Q: What does r2SCAN+rVV10 give for a-Si$_{0.7}$B$_{0.21}$Al$_{0.09}$O$_{0.411}$N$_{0.959}$ (remark: a learned potential made the glass)?
A: The density (d) is 2.637 g/cc, the modulus of elasticity is 166 GPa, the average number of nearest neighbors per cation is 3.79, the mean bond distance is 1.680 Å and the formation energy relative to the pure elements is -1.51 eV/atom.

Task: estimate the r2SCAN+rVV10 result for amorphous Ga37Sn37Zn26 oxide (remark: a learned potential made the glass).
Answer: density (d) 5.961 g/cc, modulus of elasticity 120 GPa, average number of nearest neighbors per cation 5.03, mean bond distance 1.994 Å and formation energy relative to the pure elements -1.82 eV/atom

Task: estimate the r2SCAN+rVV10 result for a-(SiO$_{2}$)$_{0.667}$(K$_{2}$O)$_{0.193}$(P$_{2}$O$_{5}$)$_{0.14}$ (remark: a learned potential made the glass).
Answer: density (d) 2.361 g/cc, modulus of elasticity 35.9 GPa, average number of nearest neighbors per cation 4.93, mean bond distance 2.126 Å and formation energy relative to the pure elements -2.73 eV/atom

Task: estimate the r2SCAN+rVV10 result for a-Ge$_{15}$Sb$_{23}$Te$_{20}$Se$_{42}$ (at.%) (remark: a learned potential made the glass).
Answer: density (d) 5.092 g/cc, modulus of elasticity 18.6 GPa, ⟨CN⟩ 2.64, mean bond distance 2.610 Å and formation energy relative to the pure elements -0.122 eV/atom

Task: estimate the r2SCAN+rVV10 result for a-As$_{12}$Te$_{50}$S$_{38}$ (at.%) (remark: a learned potential made the glass).
Answer: density (d) 4.538 g/cc, modulus of elasticity 16.2 GPa, ⟨CN⟩ 2.24, mean bond distance 2.530 Å and formation energy relative to the pure elements 0.0811 eV/atom

Task: estimate the r2SCAN+rVV10 result for a-(In$_{2}$O$_{3}$)$_{0.613}$(HfO$_{2}$)$_{0.387}$ (remark: a learned potential made the glass).
Answer: density (d) 7.543 g/cc, modulus of elasticity 112 GPa, average number of nearest neighbors per cation 5.84, mean bond distance 2.148 Å and formation energy relative to the pure elements -2.30 eV/atom

Q: What does r2SCAN+rVV10 give for a-SiO$_{0.528}$N$_{0.981}$ (remark: a learned potential made the glass)?
A: The density (d) is 2.853 g/cc, the modulus of elasticity is 193 GPa, the average number of nearest neighbors per cation is 4.03, the mean bond distance is 1.711 Å and the formation energy relative to the pure elements is -1.63 eV/atom.

Q: What does r2SCAN+rVV10 give for a-Hf$_{0.75}$Sc$_{0.2}$Si$_{0.05}$O$_{0.76}$N$_{0.76}$ (remark: a learned potential made the glass)?
A: The density (d) is 8.658 g/cc, the modulus of elasticity is 160 GPa, the average number of nearest neighbors per cation is 5.68, the mean bond distance is 2.122 Å and the formation energy relative to the pure elements is -2.68 eV/atom.

Task: estimate the r²SCAN result for Fe$_{78}$Co$_{12}$P$_{10}$ amorphous alloy (at.%) (remark: a learned potential made the glass).
Answer: density (d) 7.494 g/cc, ⟨CN⟩ 12.6, mean bond distance 2.569 Å and formation energy relative to the pure elements -0.00810 eV/atom

Task: estimate the r²SCAN result for Co$_{63}$Ti$_{14}$Ta$_{12}$B$_{11}$ amorphous alloy (at.%) (remark: a learned potential made the glass).
Answer: density (d) 9.460 g/cc, mean bond distance 2.557 Å and formation energy relative to the pure elements -0.0819 eV/atom

Task: estimate the r2SCAN+rVV10 result for amorphous Sb27Ge5S50Se18 (remark: a learned potential made the glass).
Answer: density (d) 4.001 g/cc, modulus of elasticity 20.1 GPa, mean bond distance 2.451 Å and formation energy relative to the pure elements -0.142 eV/atom

Q: What does r2SCAN+rVV10 give for a-Sb$_{41}$Te$_{9}$Se$_{50}$ (at.%) (remark: a learned potential made the glass)?
A: The density (d) is 5.334 g/cc, the modulus of elasticity is 19.7 GPa, the ⟨CN⟩ is 2.57, the mean bond distance is 2.687 Å and the formation energy relative to the pure elements is -0.163 eV/atom.

Q: What does r2SCAN+rVV10 give for a-Sb$_{60}$S$_{30}$Te$_{10}$ (remark: a learned potential made the glass)?
A: The density (d) is 5.230 g/cc, the modulus of elasticity is 24.9 GPa, the ⟨CN⟩ is 2.72, the mean bond distance is 2.725 Å and the formation energy relative to the pure elements is -0.0386 eV/atom.

Q: What does r2SCAN+rVV10 give for a-(SiO$_{2}$)$_{0.675}$(La$_{2}$O$_{3}$)$_{0.25}$(TiO$_{2}$)$_{0.075}$ (remark: a learned potential made the glass)?
A: The density (d) is 4.356 g/cc, the modulus of elasticity is 79.6 GPa, the average number of nearest neighbors per cation is 5.46, the mean bond distance is 2.140 Å and the formation energy relative to the pure elements is -3.35 eV/atom.

Q: What does r2SCAN+rVV10 give for a-Si$_{0.79}$B$_{0.21}$O$_{0.889}$N$_{0.671}$ (remark: a learned potential made the glass)?
A: The density (d) is 2.517 g/cc, the modulus of elasticity is 128 GPa, the average number of nearest neighbors per cation is 3.76, the mean bond distance is 1.641 Å and the formation energy relative to the pure elements is -1.97 eV/atom.

Q: What does r²SCAN give for Ti$_{55}$Al$_{26}$La$_{19}$ amorphous alloy (at.%) (remark: a learned potential made the glass)?
A: The density (d) is 4.756 g/cc, the ⟨CN⟩ is 12.0, the mean bond distance is 3.062 Å and the formation energy relative to the pure elements is -0.0460 eV/atom.

Q: What does r2SCAN+rVV10 give for amorphous Al50Si28Y12B10 oxide (remark: a learned potential made the glass)?
A: The density (d) is 3.082 g/cc, the modulus of elasticity is 104 GPa, the average number of nearest neighbors per cation is 4.44, the mean bond distance is 1.823 Å and the formation energy relative to the pure elements is -3.14 eV/atom.

Q: What does r2SCAN+rVV10 give for amorphous Si64B20Al16 oxide (remark: a learned potential made the glass)?
A: The density (d) is 2.289 g/cc, the modulus of elasticity is 65.1 GPa, the average number of nearest neighbors per cation is 3.83, the mean bond distance is 1.602 Å and the formation energy relative to the pure elements is -2.90 eV/atom.

Q: What does r2SCAN+rVV10 give for a-(ZnO)$_{0.732}$(SiO$_{2}$)$_{0.237}$(Ga$_{2}$O$_{3}$)$_{0.031}$ (remark: a learned potential made the glass)?
A: The density (d) is 4.573 g/cc, the modulus of elasticity is 82.8 GPa, the average number of nearest neighbors per cation is 4.10, the mean bond distance is 1.897 Å and the formation energy relative to the pure elements is -2.01 eV/atom.

Task: estimate the r2SCAN+rVV10 result for a-(Ta$_{2}$O$_{5}$)$_{0.58}$(Bi$_{2}$O$_{3}$)$_{0.42}$ (remark: a learned potential made the glass).
Answer: density (d) 8.182 g/cc, modulus of elasticity 68.1 GPa, average number of nearest neighbors per cation 5.74, mean bond distance 2.124 Å and formation energy relative to the pure elements -2.47 eV/atom

Q: What does r2SCAN+rVV10 give for a-(La$_{2}$O$_{3}$)$_{0.439}$(HfO$_{2}$)$_{0.561}$ (remark: a learned potential made the glass)?
A: The density (d) is 7.340 g/cc, the modulus of elasticity is 100 GPa, the average number of nearest neighbors per cation is 6.49, the mean bond distance is 2.341 Å and the formation energy relative to the pure elements is -3.75 eV/atom.

Task: estimate the r²SCAN result for Fe$_{84}$Co$_{5}$B$_{11}$ amorphous alloy (at.%) (remark: a learned potential made the glass).
Answer: density (d) 7.540 g/cc, ⟨CN⟩ 12.4, mean bond distance 2.524 Å and formation energy relative to the pure elements 0.0776 eV/atom

Task: estimate the r2SCAN+rVV10 result for amorphous Si60B40 oxynitride with 38% N (remark: a learned potential made the glass).
Answer: density (d) 2.319 g/cc, modulus of elasticity 89.7 GPa, average number of nearest neighbors per cation 3.58, mean bond distance 1.588 Å and formation energy relative to the pure elements -2.02 eV/atom

Q: What does r2SCAN+rVV10 give for a-(Ta$_{2}$O$_{5}$)$_{0.427}$(PbO)$_{0.387}$(Bi$_{2}$O$_{3}$)$_{0.185}$ (remark: a learned potential made the glass)?
A: The density (d) is 8.273 g/cc, the modulus of elasticity is 63.9 GPa, the average number of nearest neighbors per cation is 5.71, the mean bond distance is 2.186 Å and the formation energy relative to the pure elements is -2.44 eV/atom.

Task: estimate the r2SCAN+rVV10 result for amorphous Al37Y25Si24B14 oxynitride with 50% N (remark: a learned potential made the glass).
Answer: density (d) 3.623 g/cc, modulus of elasticity 143 GPa, average number of nearest neighbors per cation 4.48, mean bond distance 1.961 Å and formation energy relative to the pure elements -2.28 eV/atom

Task: estimate the r2SCAN+rVV10 result for a-In$_{2}$O$_{3}$–Ga$_{2}$O$_{3}$ (60 mol% In$_{2}$O$_{3}$, 40 mol% Ga$_{2}$O$_{3}$) (remark: a learned potential made the glass).
Answer: density (d) 6.334 g/cc, modulus of elasticity 116 GPa, average number of nearest neighbors per cation 5.26, mean bond distance 2.065 Å and formation energy relative to the pure elements -1.87 eV/atom

Q: What does r2SCAN+rVV10 give for amorphous Zn67W20In7Ge6 oxide (remark: a learned potential made the glass)?
A: The density (d) is 5.943 g/cc, the modulus of elasticity is 71.3 GPa, the average number of nearest neighbors per cation is 4.52, the mean bond distance is 1.950 Å and the formation energy relative to the pure elements is -1.81 eV/atom.

Q: What does r2SCAN+rVV10 give for a-In$_{11}$As$_{23}$Te$_{39}$Se$_{27}$ (at.%) (remark: a learned potential made the glass)?
A: The density (d) is 5.307 g/cc, the modulus of elasticity is 21.0 GPa, the ⟨CN⟩ is 2.74, the mean bond distance is 2.661 Å and the formation energy relative to the pure elements is -0.0897 eV/atom.

Task: estimate the r²SCAN result for Fe$_{84}$B$_{8}$P$_{8}$ amorphous alloy (at.%) (remark: a learned potential made the glass).
Answer: density (d) 7.311 g/cc, ⟨CN⟩ 12.3, mean bond distance 2.537 Å and formation energy relative to the pure elements 0.00194 eV/atom

Task: estimate the r2SCAN+rVV10 result for a-Ge$_{25}$Sb$_{45}$Se$_{30}$ (at.%) (remark: a learned potential made the glass).
Answer: density (d) 5.520 g/cc, modulus of elasticity 32.0 GPa, ⟨CN⟩ 3.05, mean bond distance 2.666 Å and formation energy relative to the pure elements -0.00785 eV/atom

Task: estimate the r2SCAN+rVV10 result for amorphous Zn38In32Si30 oxide (remark: a learned potential made the glass).
Answer: density (d) 4.894 g/cc, modulus of elasticity 85.0 GPa, average number of nearest neighbors per cation 4.57, mean bond distance 1.952 Å and formation energy relative to the pure elements -2.14 eV/atom

Task: estimate the r2SCAN+rVV10 result for a-As$_{5}$Te$_{58}$Se$_{37}$ (at.%) (remark: a learned potential made the glass).
Answer: density (d) 5.270 g/cc, modulus of elasticity 17.6 GPa, ⟨CN⟩ 2.22, mean bond distance 2.655 Å and formation energy relative to the pure elements 0.0959 eV/atom